First-principles data

Formula & Case & Functional & Remark & Result \\
\hline
an O vacancy near the interface of orthorhombic HfO2(100) on amorphous SiO2 & 3.0 Å into the orthorhombic HfO2 from interface 1, total charge 0, reaction: among the atoms of the O vacancy + H2, a step that breaks Hf-H and forms Hf-H and Hf-H & r2SCAN & one path at one site in one model; the start was held apart, and is no minimum; not checked against measurements & energy of the initial state relative to the neutral site alone and H2 in the gas -0.54 eV \\
regular Si–O bond, near-interface, SiO2 on 4H-SiC polar faces, model #3 & 0.2 Å into the amorphous SiO2 from interface 1, the Si face, (0001), of 4H-SiC against SiO2, total charge 0, reaction: Si-O + H2 → Si-H + H-O & HISS & one path at one site in one model; not checked against measurements & energy of the initial state relative to the neutral site alone and H2 in the gas 0.11 eV; energy of the transition state relative to the neutral site alone and H2 in the gas 2.30 eV; energy of the final state relative to the neutral site alone and H2 in the gas 0.23 eV \\